First-principles data

Within BEEF-vdW, neutral interstitial N (N_i) in tetragonal InZn4Ba2Ge3 (P-4m2, #115) (30-atom cell) is found to have an average DOS within approximately ±0.4 eV of the Fermi level of 0.313 states/eV per atom.

La substituting for Ba in BaCaPtAl (R3m) (1 in 7) was studied in AM05, where its average DOS within approximately ±0.4 eV of the Fermi level equals 0.853 states/eV per atom.

The neutral Mo vacancy (VMo) (next to 8 Mo and 4 Pt) in tetragonal PtCoMo6 (P4/mmm, #123) (32-atom cell) was studied in HSE06, where its average DOS within approximately ±0.4 eV of the Fermi level equals 0.754 states/eV per atom.

Within BEEF-vdW, rhombohedral SnSc2As (R-3m, #166) is found to have an average DOS within approximately ±0.4 eV of the Fermi level of 0.394 states/eV per atom.

Within PBEsol, the neutral Pt vacancy (VPt) in rhombohedral AgAuPt2Sc4 (R-3m, #166) (32-atom cell) is found to have an average DOS within approximately ±0.4 eV of the Fermi level of 0.796 states/eV per atom.

An Ir-on-Nb substitution (IrNb) (6-fold site) in tetragonal Nb3Si2 (P4/mbm, #127) (16.7% Ir) was studied in LDA (remark: doubtful: the average over energy may be far from the value at the Fermi level itself, and can even change the other way), where its average DOS within approximately ±0.4 eV of the Fermi level equals 0.644 states/eV per atom.

hexagonal AlZr5Sb3 (P63/mcm, #193) was studied in HSE06, where its average DOS within approximately ±0.4 eV of the Fermi level equals 0.370 states/eV per atom.

Within PBEsol, the neutral Rh vacancy (VRh) in cubic RhIrHfSc (F-43m, #216) (32-atom cell) is found to have an average DOS within approximately ±0.4 eV of the Fermi level of 0.563 states/eV per atom.

Within LDA, the neutral Si vacancy (VSi) (site 2 of 2) in tetragonal Ru2LaSrSi2 (P4mm, #99) (24-atom cell) is found to have an average DOS within approximately ±0.4 eV of the Fermi level of 0.645 states/eV per atom.

The neutral Zr vacancy (VZr) in orthorhombic Ti2Zr2HfN5 (Immm, #71) (50-atom cell) was studied in r²SCAN+rVV10, where its average DOS within approximately ±0.4 eV of the Fermi level equals 0.357 states/eV per atom.

Ti substituting for Sn in Ba3ScSn2O9 (P-3m1) (1 in 6) was studied in HSE06 (remark: doubtful: the cells may be in different spin or electronic states, so their differences needn't come from the stated change), where its average DOS within approximately ±0.4 eV of the Fermi level equals 0.014 states/eV per atom, its cell spin magnetic moment equals 3 μ_B and its largest on-site spin moment equals 0.754 μ_B.

Within HISS, neutral interstitial H (H_i) in trigonal magnesium germanide (P31m, #157) (27-atom cell) is found to have an average DOS within approximately ±0.4 eV of the Fermi level of 0.132 states/eV per atom.

An Al-on-Pt substitution (AlPt) in tetragonal SnPtMg2 (P4/mmm, #123) (1 in 8) was studied in PBEsol, where its average DOS within approximately ±0.4 eV of the Fermi level equals 0.359 states/eV per atom.

Within LAK, a Na-on-Ir substitution (NaIr) in rutile-type iridium oxide (1 in 8) is found to have an average DOS within approximately ±0.4 eV of the Fermi level of 0.506 states/eV per atom.

tetragonal FeMnCaSi2 (I-4m2, #119) was studied in PBEsol+SOC, where its average DOS within approximately ±0.4 eV of the Fermi level equals 0.616 states/eV per atom, its largest on-site spin moment equals 2.139 μ_B and its maximum magnitude of the site-projected orbital moment equals 0.060 μ_B.

Within PBEsol, a Pt-on-Nb substitution (PtNb) (next to 2 Au and 12 Nb) in tetragonal Au2Nb3 (I4/mmm, #139) (1 in 15) is found to have an average DOS within approximately ±0.4 eV of the Fermi level of 0.711 states/eV per atom.